Crystal & Symmetry & System & Functional & Calculated band gap [eV] \\
\hline
AlCaCuSe₃ & Cm, No. 8 & - & B3LYP & 2.19 \\
Al₂Li₃La & P6/mmm, No. 191 & uniaxially strained by +1% along [11-20] & DFT (LDA) & 0.00 \\
K₃AsS₄ & I-43m, No. 217 & - & MN12-SX & 3.33 \\
Ti2FeNi9 & P4/mmm & - & optPBE-vdW & 0.00 \\